Computed values

At the HSE06 level, Cd2Hg2S3Se (Pm, no. 6) shows a shortest Cd–neighbor distance in the first coordination shell of 2.552 Å and a longest Cd–neighbour distance in the first coordination sphere of 2.654 Å.
According to HSE06, Cs2Cu2Cd2Se3S (Cm) has a shortest Cd–neighbor distance in the first coordination shell of 2.589 Å and a longest Cd–neighbour distance in the first coordination sphere of 2.702 Å.
At the r²SCAN level, Cd3Zn3S2Se4 (Pm) shows a shortest Cd–neighbor distance in the first coordination shell of 2.542 Å and a longest Cd–neighbour distance in the first coordination sphere of 2.649 Å.